DFT results

LC-ωPBE run on diaboleite (H4Pb2CuO4Cl2) finished: absorption edge at α = 10 μm⁻¹ = 10.87 eV, R(589 nm) = 5.316 %, real part of the complex refractive index at 589 nm = 1.599, extinction coefficient at 589 nm = 0.000, real part of the complex refractive index at 193 nm = 1.684, extinction coefficient at 193 nm = 0.000; vs experimental value: refractive index 1.98 (diaboleite, single crystal)
WC run on lead telluride (PbTe) (space group P63/mmc), under uniaxial strain of +2% in the [0001] direction, other dimensions fixed finished: absorption edge at α = 10 μm⁻¹ = 1.384 eV, R(589 nm) = 62.56 %, real part of the complex refractive index at 589 nm = 4.607, extinction coefficient at 589 nm = 4.217, real part of the complex refractive index at 193 nm = 0.548, extinction coefficient at 193 nm = 1.631; vs experimental value: unstrained PbTe (rock salt, Fm-3m): refractive index 5.7 (300 K)
DFT (PBEsol) run on BaZn2As2 (space group P-3m1) finished: absorption edge at α = 10 μm⁻¹ = 1.309 eV, R(589 nm) = 41.16 %, real part of the complex refractive index at 589 nm = 3.812, extinction coefficient at 589 nm = 1.661, real part of the complex refractive index at 193 nm = 0.970, extinction coefficient at 193 nm = 2.207
MGGAC run on InTeO3H (space group P-1) finished: absorption edge at α = 10 μm⁻¹ = 4.020 eV, R(589 nm) = 12.57 %, real part of the complex refractive index at 589 nm = 2.099, extinction coefficient at 589 nm = 0.000, real part of the complex refractive index at 193 nm = 2.247, extinction coefficient at 193 nm = 1.085
evGW0@r2SCAN run on Sr3ZnO4 (space group Amm2) finished: absorption edge at α = 10 μm⁻¹ = 4.548 eV, R(589 nm) = 8.205 %, real part of the complex refractive index at 589 nm = 1.803, extinction coefficient at 589 nm = 0.000, real part of the complex refractive index at 193 nm = 2.047, extinction coefficient at 193 nm = 0.317
DFT (r2SCAN) run on MgGa2GeO6 (space group R3), on the lattice of MgGa2SnO6 finished: absorption edge at α = 10 μm⁻¹ = 4.342 eV, R(589 nm) = 11.17 %, real part of the complex refractive index at 589 nm = 2.004, extinction coefficient at 589 nm = 0.000, real part of the complex refractive index at 193 nm = 2.294, extinction coefficient at 193 nm = 0.452
B3PW91 run on La2Ti2O5Se2 (space group I4/mmm), same cell size and shape as La2Hf2O5Se2 finished: absorption edge at α = 10 μm⁻¹ = 3.435 eV, R(589 nm) = 19.81 %, real part of the complex refractive index at 589 nm = 2.604, extinction coefficient at 589 nm = 0.009, real part of the complex refractive index at 193 nm = 1.890, extinction coefficient at 193 nm = 1.407
DD-r2SCANH run on AuS2Cl (space group C2221) finished: absorption edge at α = 10 μm⁻¹ = 2.275 eV, R(589 nm) = 32.77 %, real part of the complex refractive index at 589 nm = 3.674, extinction coefficient at 589 nm = 0.110, real part of the complex refractive index at 193 nm = 2.198, extinction coefficient at 193 nm = 0.976
hybrid DFT (HSE06) run on BeCu2GeS4 (space group Aem2) finished: absorption edge at α = 10 μm⁻¹ = 3.093 eV, R(589 nm) = 21.13 %, real part of the complex refractive index at 589 nm = 2.701, extinction coefficient at 589 nm = 0.003, real part of the complex refractive index at 193 nm = 2.827, extinction coefficient at 193 nm = 1.325
rSCAN run on Cs2AuRhCl6 (space group Fm-3m) finished: absorption edge at α = 10 μm⁻¹ = 1.385 eV, R(589 nm) = 47.53 %, real part of the complex refractive index at 589 nm = 2.066, extinction coefficient at 589 nm = 2.520, real part of the complex refractive index at 193 nm = 1.779, extinction coefficient at 193 nm = 0.267
DFT (r2SCAN) run on Pb3Be3S2Se4 (space group Cm), uniaxial [010] strain of +1.5% finished: absorption edge at α = 10 μm⁻¹ = 2.413 eV, R(589 nm) = 28.84 %, real part of the complex refractive index at 589 nm = 3.288, extinction coefficient at 589 nm = 0.306, real part of the complex refractive index at 193 nm = 1.783, extinction coefficient at 193 nm = 1.914
SCAN0 run on AuRhO2 (space group R-3m), +3.6% shear, axes [1-100] and [0001] finished: absorption edge at α = 10 μm⁻¹ = 3.462 eV, R(589 nm) = 25.88 %, real part of the complex refractive index at 589 nm = 3.071, extinction coefficient at 589 nm = 0.000, real part of the complex refractive index at 193 nm = 2.360, extinction coefficient at 193 nm = 2.266